First-principles data

a (110)-oriented SmTl surface (Pm-3m) (film thickness 5.5 Å) was studied in PBEsol+SOC, where its density of states N(E) averaged over approximately EF ± 0.2 eV equals 5.287 states/eV per atom, its max. atomic spin moment ms equals 5.565 μ_B and its maximum absolute local orbital moment equals 1.834 μ_B.
A V_{I}^{×} center (site 1 of 3) in CuI3 (P-1) (supercell size: 32 atoms, chemical potential limit: Cu-rich) was studied in DFT (r2SCAN), where its defect formation energy equals 0.24 eV.